Calculated properties

We ran r2SCAN shifted to the HSE06 gap on Ag1 Se2 Tb1 (I41md, no. 109) and found that its index of refraction at 589 nm for light polarized perpendicular to the c-axis is 3.10 and its RI at 589 nm (along c) is 2.94.

We ran r²SCAN on Mn2FeRh3 (P4/mmm) and found that its ε_2^inter(0.5 eV) is 69, its ε_2^inter(0.75 eV) is 26, its ε_2^inter(1 eV) is 18, its ε_2^inter(1.25 eV) is 21, its ε_2^inter(1.5 eV) is 27 and its ε_2^inter(2 eV) is 26.

We ran r2SCAN+rVV10 on K2 Pa1 S4 Tl1 (P2/m, no. 10) and found that its energy spacing of the two uppermost valence bands is 0.90 eV.

We ran r²SCAN on Ba1 H2 O8 Te2 (P21/c, no. 14) and found that its computed lowest direct bandgap is 3.22 eV and its computed E_gap with SO coupling is 3.17 eV.

We ran r2SCAN+SOC on Ni2 Pt3 (R-3m, no. 166) and found that its magnetic anisotropy constant K is 5.88 MJ/m³ and its magnetic anisotropy energy (MAE) is 1.3 meV per magnetic atom.

We ran r²SCAN on Al1 B1 Ni3 Y1 (P6/mmm, no. 191) and found that its average Bader charge of Y is 1.67 e, its average Bader charge of Ni is -0.90 e, its average Bader charge of Al is 1.40 e and its average Bader charge of B is -0.35 e.

We ran r2SCAN+U on KCaCeBr6 (P-31c) and found that its average Bader charge of K is 0.87 e, its average Bader charge of Ca is 1.57 e, its average Bader charge of Ce is 2.01 e and its average Bader charge of Br is -0.74 e.

When Pt2 Ti3 Zn2 (Cmmm, no. 65) is calculated with r²SCAN, the average Bader volume per Ti atom is 10.5 Å³, the average Bader volume per Pt atom is 21.9 Å³ and the average Bader volume per Zn atom is 15.2 Å³.

When Co1 Ir1 O6 Sr2 (P-1, no. 2) is calculated with r2SCAN+U, the conduction-band effective mass is 3.20 m0.

We ran r²SCAN on Ga4 Sn1 Zn4 (C2/m, no. 12) and found that its ε_2^inter(3 eV) is 10 and its ε_2^inter(5 eV) is 2.1.

We ran r²SCAN on Cu1 Pt1 Ti1 Zn1 (F-43m, no. 216) (remark: metallic, and in good metals electrons carry most of the heat) and found that its Pugh's ductility index (B/G) is 4.55, its speed of longitudinal sound waves is 4.55 km s⁻¹, its transverse sound velocity is 1.87 km s⁻¹, its average speed of sound is 2.12 km s⁻¹, its Debye temperature θ_D is 261 K and its minimum lattice thermal conductivity κ_min is 0.79 W m⁻¹ K⁻¹.

We ran r²SCAN on TmNi4Cd (F-43m) and found that its real dielectric function ε_1(633 nm) is -12 and its imaginary part of the relative permittivity at 633 nm is 18.

We ran r²SCAN on Fr1 O2 Tm1 (P63/mmc, no. 194) and found that its in-plane (ab) hole effective mass is 2.6 m0 and its hole effective mass along c is 0.58 m0.

We ran r2SCAN+rVV10 on Ca2 Hf1 Se4 (Pbam, no. 55) and found that its incompressibility is 56 GPa.

When Hf2 N2 Se1 (P-3m1, no. 164) is calculated with r²SCAN, the conduction-band effective mass is 0.43 m0.

When Ca1 Co4 Ga2 La2 (C2/m, no. 12) is calculated with r²SCAN, the local magnetic moment on Ca is -0.05 Bohr magnetons and the local magnetic moment on La is -0.11 Bohr magnetons.

When Ti4PdZn (P4/mmm) is calculated with r²SCAN, the lightness (L*) is 82, the CIELAB a* is -4, the b* (CIELAB color) is 5 and the chroma C* is 7.

When Bi1 H1 Na2 Sr1 (P4/mmm, no. 123) is calculated with r2SCAN+rVV10, the conduction-band effective mass is 0.42 m0.

When the 193Ir Mössbauer spectrum of Al1 Ga2 Gd3 Ge2 Ir1 (Amm2, no. 38) is calculated with r²SCAN, the chemical isomer shift of Ir relative to iridium metal is 0.56 mm/s.

When F6 In2 Sc1 Tl1 (R-3, no. 148) is calculated with r²SCAN, the occupation n_6s per Tl atom is 1.8, the normalized first moment of the occupied Tl 6s projected density of states about the VBM is -3.42 eV, the occupation n_6p per Tl atom is 0.6, the normalized first moment of the occupied Tl 6p projected density of states about the VBM is -2.93 eV, the occupation n_3d per Sc atom is 1.0 and the normalized first moment of the occupied Sc 3d projected density of states about the VBM is -4.99 eV.

When Cs1 Cu1 Lu1 Se3 (P21/m, no. 11) is calculated with r2SCAN+rVV10, the heat of formation is -1.36 eV per atom.

We ran r²SCAN on Ca1 In2 Pt1 (Cmcm, no. 63) and found that its volume per atom is 22.7 Å^3/atom.

When K1 O8 P2 W1 (P21/c, no. 14) is calculated with r2SCAN+U, the Pugh's ductility index (B/G) is 1.68, the speed of longitudinal sound waves is 4.21 km s⁻¹, the transverse sound velocity is 2.42 km s⁻¹, the average speed of sound is 2.69 km s⁻¹, the Debye temperature θ_D is 329 K and the minimum lattice thermal conductivity κ_min is 0.85 W m⁻¹ K⁻¹.

When Al7 Ir4 La3 (C2/m, no. 12) is calculated with r²SCAN, the G is 36.5 GPa, the Young modulus is 98.8 GPa, the ν is 0.35, the crystallographic density D_x is 8.48 g/cm³, the bulk modulus is 111 GPa and the universal anisotropy factor A_U is 0.87.